Computed values

When Cs2LiSbBr6 (space group P4/mmm) is calculated with PBEsol (remark: doubtful: it includes the strain energy of another functional's geometry), the E_form is -1.40 eV/atom.
When LuYOsZn (space group F-43m, no. 216) is calculated with r2SCAN, the E_form is -0.35 eV/atom.
When SrZnAsF (space group P4/nmm, no. 129) is calculated with SevenNet-0+D3(BJ) (machine-learned potential), the E_form is -1.92 eV/atom.
When BaSnZr2O6 (space group Amm2, no. 38) is calculated with PBE, the E_form is -2.87 eV/atom.
When InGa2AlP4 (space group Cm, no. 8) is calculated with r2SCAN (remark: doubtful: it includes the strain energy of another functional's geometry), the E_form is -0.51 eV/atom.
When HfNb3N4 (space group C2/c, no. 15) is calculated with PBE, the E_form is -1.29 eV/atom.
When Cr2WMoN4 (space group P3m1, no. 156) is calculated with PBEsol (remark: doubtful), the E_form is -0.62 eV/atom.
When TiTa2Co9 (space group P4/mmm, no. 123) is calculated with LDA (remark: doubtful: it includes the strain energy of another functional's geometry), the E_form is -0.34 eV/atom.